We ran r2SCAN with semicore states on an O atom (bonded to 3 In at 2.09 to 2.12 Å) in amorphous mixed oxide of indium, gallium and zinc in the atomic proportions 2:1:2 (defect-free quenched configuration #2) (remark: such values missed their lab check; a learned potential made the glass) and found that its ¹⁷O quadrupole coupling constant (C_Q) is 4.31 MHz.
We ran HSE06 on r2SCAN geometries on an O atom (bonded to 2 In and 1 Ga; to 3 In and 1 Ga without the defect; 3.08 Å from the defect) at an O vacancy (charge +2; the missing O was bonded to 3 In and 1 Zn; nearest metals In at 2.1 Å, Zn at 2.2 Å, In at 2.4 Å, In at 2.9 Å and Ga at 3.0 Å) in amorphous InGaZnO4 (remark: such values missed their lab check; a learned potential made the glass) and found that its ¹⁷O quadrupole coupling constant (C_Q) is 4.19 MHz.
When an O atom (bonded to 4 In; to 3 In without the defect; 3.57 Å from the defect) at an O vacancy holding two H (charge +2; as one H on metal and a hydroxyl; the missing O was bonded to 3 In and 1 Ga; nearest metals Ga at 1.8 Å, In at 2.3 Å, In at 2.3 Å, In at 2.3 Å and In at 3.5 Å) in amorphous mixed oxide of indium, gallium and zinc in the atomic proportions 5:1:3 is calculated with r2SCAN (remark: such values missed their lab check; a learned potential made the glass), the ¹⁷O quadrupole coupling constant (C_Q) is 4.00 MHz and the asymmetry parameter η of the electric field gradient tensor is 0.41.
When an O atom (bonded to 2 In and 2 Zn at 1.94 to 2.20 Å) in amorphous mixed oxide of indium, gallium and zinc in the atomic proportions 2:1:1 (defect-free quenched configuration #6) is calculated with r2SCAN with semicore states (remark: such values missed their lab check; a learned potential made the glass), the ¹⁷O quadrupole coupling constant (C_Q) is 0.91 MHz.
When an O atom (bonded to 3 In and 1 Zn at 2.02 to 2.30 Å) in amorphous mixed oxide of indium, gallium and zinc in the atomic proportions 3:2:1 (defect-free quenched configuration #1) is calculated with LAK on r2SCAN geometries (remark: such values missed their lab check; a learned potential made the glass; the sign means little, as η is near 1), the ¹⁷O quadrupole coupling constant (C_Q) is -2.02 MHz.
We ran LAK on r2SCAN geometries on an O atom (neighbours Zn at 1.94 Å (which has 4 O), Zn at 1.95 Å (4 O), Zn at 2.01 Å (4 O), Zn at 2.02 Å (3 O); 2.6 Å from the defect) at an O vacancy (charge 0; the missing O was bonded to 1 In and 3 Zn; nearest metals Zn at 1.5 Å, Zn at 1.7 Å, In at 1.9 Å, Zn at 2.5 Å and Zn at 3.6 Å) in amorphous mixed oxide of indium, gallium and zinc in the atomic proportions 1:1:4 (remark: such values missed their lab check; a learned potential made the glass) and found that its ¹⁷O quadrupole coupling constant (C_Q) is 1.53 MHz and its asymmetry parameter η of the electric field gradient tensor is 0.28.
We ran LAK on r2SCAN geometries on an O atom (bonded to 2 Ga and 2 Zn; 3.79 Å from the defect) at an O vacancy holding two H (charge +2; as one H on metal and a hydroxyl; the missing O was bonded to 2 In, 1 Ga and 1 Zn; nearest metals Ga at 1.7 Å, In at 2.2 Å, Zn at 2.6 Å, In at 2.7 Å and Ga at 3.7 Å) in amorphous mixed oxide of indium, gallium and zinc in the atomic proportions 1:3:2 (remark: such values missed their lab check; a learned potential made the glass) and found that its ¹⁷O quadrupole coupling constant (C_Q) is 2.74 MHz.
When an O atom (bonded to 3 Ga; 3.03 Å from the defect) at an O vacancy holding one H (charge +1; as H on metal; the missing O was bonded to 3 Ga; nearest metals Ga at 1.7 Å, Ga at 2.5 Å, Ga at 2.6 Å, Ga at 3.6 Å and Ga at 3.6 Å) in amorphous Ga2O3 is calculated with LAK on r2SCAN geometries (remark: such values missed their lab check; a learned potential made the glass; includes a lasting rearrangement of the glass), the ¹⁷O quadrupole coupling constant (C_Q) is 5.12 MHz.
We ran r2SCAN with semicore states on an O atom (bonded to 4 In at 2.17 to 2.36 Å) in amorphous mixed oxide of indium, gallium and zinc in the atomic proportions 10:1:1 (defect-free quenched configuration #4) (remark: such values missed their lab check; a learned potential made the glass) and found that its ¹⁷O quadrupole coupling constant (C_Q) is 2.45 MHz.
When an O atom (bonded to 1 In and 3 Zn; 2.76 Å from the defect) at an O vacancy holding one H (charge +1; as H on metal; the missing O was bonded to 1 In and 3 Zn; nearest metals Zn at 1.6 Å, Zn at 2.3 Å, In at 2.3 Å, Zn at 2.9 Å and Zn at 3.6 Å) in amorphous In-Zn oxide (In:Zn = 1:2) is calculated with r2SCAN (remark: such values missed their lab check; a learned potential made the glass; includes a lasting rearrangement of the glass), the ¹⁷O quadrupole coupling constant (C_Q) is 2.19 MHz and the asymmetry parameter η of the electric field gradient tensor is 0.52.
When an O atom (bonded to 3 In; 3.41 Å from the defect) at an O vacancy holding one H (charge +1; as H on metal; the missing O was bonded to 3 In; nearest metals In at 2.1 Å, In at 2.3 Å, In at 2.5 Å, In at 3.1 Å and In at 3.2 Å) in In-Zn-O in the amorphous phase (In:Zn at. ratio 5:1) is calculated with HSE06 on r2SCAN geometries (remark: such values missed their lab check; a learned potential made the glass), the ¹⁷O quadrupole coupling constant (C_Q) is 3.70 MHz.
When an O atom (bonded to 1 In and 3 Zn at 1.99 to 2.07 Å) in In-Zn-O in the amorphous phase (In:Zn at. ratio 1:3) (defect-free quenched configuration #1) is calculated with HSE06 on r2SCAN geometries (remark: such values missed their lab check; a learned potential made the glass), the ¹⁷O quadrupole coupling constant (C_Q) is -3.03 MHz.
When an O atom (bonded to 1 In, 1 Ga and 1 Zn; 2.17 Å from the defect) at interstitial H (charge +1; as a hydroxyl; nearest metals In at 2.6 Å, Zn at 2.7 Å, In at 2.7 Å, Ga at 2.7 Å and In at 2.8 Å) in amorphous mixed oxide of indium, gallium and zinc in the atomic proportions 3:1:1 is calculated with LAK on r2SCAN geometries (remark: such values missed their lab check; a learned potential made the glass), the ¹⁷O quadrupole coupling constant (C_Q) is 3.15 MHz.
We ran r2SCAN with semicore states on an O atom (bonded to 1 In and 2 Ga at 1.87 to 2.19 Å) in amorphous In-Ga oxide (In:Ga = 3:1) (defect-free, quenched sample 3) (remark: such values missed their lab check; a learned potential made the glass) and found that its ¹⁷O quadrupole coupling constant (C_Q) is -4.00 MHz.
We ran LAK on r2SCAN geometries on an O atom (bonded to 2 In and 1 Ga; to 2 In and 2 Ga without the defect; 2.58 Å from the defect) at an O vacancy (charge +2; the missing O was bonded to 2 In and 2 Ga; nearest metals Ga at 2.2 Å, In at 2.6 Å, In at 2.7 Å, Ga at 2.7 Å and Ga at 3.4 Å) in In-Ga-O in the amorphous phase (In:Ga at. ratio 2:1) (remark: such values missed their lab check; a learned potential made the glass; the sign means little, as η is near 1) and found that its ¹⁷O quadrupole coupling constant (C_Q) is 3.93 MHz.
When an O atom (bonded to 3 Ga; 3.97 Å from the defect) at interstitial H (charge +1; as a hydroxyl; nearest metals Ga at 2.3 Å, Zn at 2.5 Å, Ga at 2.5 Å, Ga at 2.5 Å and Zn at 2.8 Å) in amorphous mixed oxide of indium, gallium and zinc in the atomic proportions 1:4:1 is calculated with r2SCAN (remark: such values missed their lab check; a learned potential made the glass), the ¹⁷O quadrupole coupling constant (C_Q) is -4.02 MHz and the asymmetry parameter η of the electric field gradient tensor is 0.89.
We ran LAK on r2SCAN geometries on an O atom (bonded to 2 Ga and 1 Zn; 2.53 Å from the defect) at an O vacancy holding two H (charge 0; as two H on metals; the missing O was bonded to 2 Ga and 2 Zn; nearest metals Ga at 1.9 Å, Zn at 2.3 Å, Zn at 2.7 Å, Zn at 3.0 Å and Ga at 3.0 Å) in amorphous Ga-Zn oxide (Ga:Zn = 1:1) (remark: such values missed their lab check; a learned potential made the glass) and found that its ¹⁷O quadrupole coupling constant (C_Q) is 4.31 MHz.
When an O atom (neighbours In at 2.08 Å (which has 5 O), In at 2.10 Å (5 O), In at 2.13 Å (6 O); 2.52 Å from the defect) at an O vacancy holding one H (charge +1; as H on metal; the missing O was bonded to 3 In and 1 Zn; nearest metals In at 2.0 Å, In at 2.2 Å, Zn at 2.3 Å, In at 2.4 Å and Zn at 3.2 Å) in amorphous mixed oxide of indium, gallium and zinc in the atomic proportions 4:1:1 is calculated with HSE06 on r2SCAN geometries (remark: such values missed their lab check; a learned potential made the glass), the ¹⁷O quadrupole coupling constant (C_Q) is 2.89 MHz and the asymmetry parameter η of the electric field gradient tensor is 0.60.
When an O atom (bonded to 2 In, 1 Ga and 1 Zn; 3.47 Å from the defect) at an O vacancy holding two H (charge +2; as one H on metal and a hydroxyl; the missing O was bonded to 1 In and 3 Zn; nearest metals Zn at 1.7 Å, Zn at 2.2 Å, Zn at 2.2 Å, In at 2.5 Å and Zn at 3.0 Å) in amorphous mixed oxide of indium, gallium and zinc in the atomic proportions 2:1:3 is calculated with HSE06 on r2SCAN geometries (remark: such values missed their lab check; a learned potential made the glass), the ¹⁷O quadrupole coupling constant (C_Q) is -2.83 MHz.
When an O atom (bonded to 3 In and 1 Ga at 1.92 to 2.28 Å) in amorphous mixed oxide of indium, gallium and zinc in the atomic proportions 1:2:1 (defect-free quenched configuration #1) is calculated with r2SCAN with semicore states (remark: such values missed their lab check; a learned potential made the glass), the ¹⁷O quadrupole coupling constant (C_Q) is -2.64 MHz.
When an O atom (bonded to 2 In and 2 Zn; 2.90 Å from the defect) at an O vacancy holding two H (charge 0; as two H on metals; the missing O was bonded to 2 In and 1 Ga; nearest metals Ga at 1.8 Å, In at 2.1 Å, Zn at 3.0 Å, In at 3.2 Å and Zn at 3.4 Å) in amorphous mixed oxide of indium, gallium and zinc in the atomic proportions 5:1:6 is calculated with HSE06 on r2SCAN geometries (remark: such values missed their lab check; a learned potential made the glass; includes a lasting rearrangement of the glass), the ¹⁷O quadrupole coupling constant (C_Q) is 2.34 MHz.
When an O atom (bonded to 3 In and 1 Ga at 1.83 to 2.61 Å) in amorphous mixed oxide of indium, gallium and zinc in the atomic proportions 2:2:1 (defect-free quenched configuration #4) is calculated with HSE06 on r2SCAN geometries (remark: such values missed their lab check; a learned potential made the glass; the sign means little, as η is near 1), the ¹⁷O quadrupole coupling constant (C_Q) is -2.84 MHz.
We ran r2SCAN with semicore states on an O atom (bonded to 3 In at 2.14 to 2.27 Å) in amorphous In2O3 (a-In2O3) (defect-free quenched configuration #2) (remark: such values missed their lab check; a learned potential made the glass; the sign means little, as η is near 1) and found that its ¹⁷O quadrupole coupling constant (C_Q) is -3.78 MHz.
We ran r2SCAN on an O atom (bonded to 2 In and 1 Ga; 3.35 Å from the defect) at interstitial H (charge -1; as a hydroxyl; nearest metals Ga at 2.4 Å, Ga at 2.4 Å, Ga at 2.6 Å, In at 2.9 Å and In at 3.1 Å) in In-Ga-O in the amorphous phase (In:Ga at. ratio 1:1) (remark: such values missed their lab check; a learned potential made the glass; it may ionize in a larger cell; metals trap two of the electrons, and in HSE06 such forms are almost never as stable as charge +1; includes a lasting rearrangement of the glass) and found that its ¹⁷O quadrupole coupling constant (C_Q) is 5.23 MHz and its asymmetry parameter η of the electric field gradient tensor is 0.52.
When an O atom (bonded to 2 Ga and 1 Zn; 3.38 Å from the defect) at an O vacancy (charge 0; the missing O was bonded to 3 Ga; nearest metals Ga at 1.6 Å, Ga at 1.7 Å, Ga at 2.4 Å, Ga at 2.8 Å and Zn at 3.1 Å) in Ga-Zn-O in the amorphous phase (Ga:Zn at. ratio 2:1) is calculated with r2SCAN (remark: such values missed their lab check; a learned potential made the glass; includes a lasting rearrangement of the glass), the ¹⁷O quadrupole coupling constant (C_Q) is 4.92 MHz and the asymmetry parameter η of the electric field gradient tensor is 0.33.
We ran r2SCAN on an O atom (bonded to 2 Ga and 2 Zn; 2.96 Å from the defect) at an O vacancy holding one H (charge +1; as H on metal; the missing O was bonded to 2 Ga and 2 Zn; nearest metals Ga at 1.7 Å, Zn at 2.5 Å, Zn at 2.7 Å, Zn at 3.4 Å and Ga at 3.6 Å) in Ga-Zn-O in the amorphous phase (Ga:Zn at. ratio 1:2) (remark: such values missed their lab check; a learned potential made the glass; includes a lasting rearrangement of the glass) and found that its ¹⁷O quadrupole coupling constant (C_Q) is -2.96 MHz and its asymmetry parameter η of the electric field gradient tensor is 0.89.
We ran HSE06 on r2SCAN geometries on an O atom (bonded to 3 In and 1 Zn; 2.62 Å from the defect) at interstitial H (charge -1; as H on metal; nearest metals Zn at 1.7 Å, In at 2.0 Å, Zn at 2.7 Å, In at 2.8 Å and In at 3.2 Å) in In-Zn-O in the amorphous phase (In:Zn at. ratio 2:1) (remark: such values missed their lab check; a learned potential made the glass; usually not the lowest form at this charge) and found that its ¹⁷O quadrupole coupling constant (C_Q) is 0.62 MHz.
When an O atom (bonded to 3 In; 2.01 Å from the defect) at interstitial H (charge -1; as a hydroxyl; nearest metals In at 2.6 Å, In at 2.7 Å, In at 3.0 Å, In at 3.0 Å and In at 3.1 Å) in amorphous mixed oxide of indium, gallium and zinc in the atomic proportions 3:1:2 is calculated with r2SCAN (remark: such values missed their lab check; a learned potential made the glass; the structure isn't a minimum in HSE06; it may ionize in a larger cell; metals trap two of the electrons, and in HSE06 such forms are almost never as stable as charge +1; includes a lasting rearrangement of the glass), the ¹⁷O quadrupole coupling constant (C_Q) is 2.76 MHz and the asymmetry parameter η of the electric field gradient tensor is 0.61.